r2SCAN meta-GGA run on low-density a-InGaZnO4 (ρ = 5.24 g/cm³), O atom (bonded to 3 Ga; 3.68 Å from the defect) at an O vacancy (charge +2; the missing O was bonded to 1 Ga and 3 Zn; nearest metals Zn at 1.8 Å, Ga at 2.0 Å, Zn at 2.8 Å, Zn at 2.8 Å and In at 3.5 Å) (remark: such values missed their lab check; a learned potential made the glass; includes a lasting rearrangement of the glass) finished: ¹⁷O C_Q = 6.15 MHz, EFG asymmetry parameter η = 0.23
optB88-vdW//r2SCAN+rVV10 run on a-SiO2 with an OH site density of 4.1 sites/nm², reaction O-H* + Ru(PhEt)(Et-chd) → O-Ru(PhEt)(Et-chd·H)* (Ru(PhEt)(Et-chd) = (1-ethyl-1,4-cyclohexadiene)(ethylbenzene)ruthenium) at a full inhibitor layer of bis(dimethylamino)dimethylsilane (bound by SiMe2(NMe2)2 + H* → SiC4H12N* + C2H7N; 2.1 per nm²), less one molecule per cell,, 1.45 nm² of surface per supercell (remark: not checked against measurements; a spectator ligand has slipped on or left its metal; one patch of a glass that a learned potential made; the reference layer relaxed to a lower form; the slab has a lower form) finished: transition-state energy referenced to the reactants at infinite separation = 0.33 eV, ETS − EIS, with the adsorbed state as initial state (IS) = 1.76 eV, increase in TS energy caused by the inhibitor, relative to the uninhibited surface, each at its best site = 1.50 eV